trigonal LaYO3 (space group P-3m1, trigonal), +1% (10-10) biaxial strain
functional: PBEsol
remark: without LO-TO splitting
highest zone-center phonon: 538 cm-1

rhombohedral ZnBi2SnO6 (space group R3, rhombohedral)
functional: SevenNet-0 (machine-learned potential)
remark: without LO-TO splitting
highest zone-center phonon: 584 cm-1

tetragonal GeSi5 (space group I-4m2, tetragonal), -1.5% (001) biaxial strain
functional: GFN1-xTB (tight binding)
remark: without LO-TO splitting
highest zone-center phonon: 451 cm-1

cubic Ba2TiSnO6 (space group Fm-3m, cubic), pressurized to 6 GPa
functional: PET-OMat-S (machine-learned potential)
remark: without LO-TO splitting
highest zone-center phonon: 755 cm-1